{"compound": "Mn3SnO", "space_group": "R-3m", "method": "r2SCAN", "calculated energy band gap [eV]": 0.00}
{"compound": "MoAs2 (molybdenum diarsenide)", "space_group": "C2/m, #12", "experiment": "band gap 0 eV (a metal, no gap)", "method": "r2SCAN", "calculated energy band gap [eV]": 0.00}
{"compound": "AgNiCu2", "space_group": "F-43m, #216", "system": "external pressure of 10 GPa", "method": "r2SCAN", "calculated energy band gap [eV]": 0.00}
{"compound": "AlGa2As3", "space_group": "Imm2, #44", "method": "HSE06@PBE", "calculated energy band gap [eV]": 1.39}
{"compound": "SnSiO4", "space_group": "P2, #3", "method": "HSEsol", "calculated energy band gap [eV]": 4.34}
{"compound": "HfC", "space_group": "P63/mmc", "method": "PBE", "calculated energy band gap [eV]": 0.00}
{"compound": "NiFe3N", "space_group": "Pm-3m, #221", "system": "external pressure of 4.5 GPa", "method": "PBEsol", "calculated energy band gap [eV]": 0.00}
{"compound": "ZnCd7S4Te4", "space_group": "R3m, #160", "method": "PBE", "calculated energy band gap [eV]": 0.00}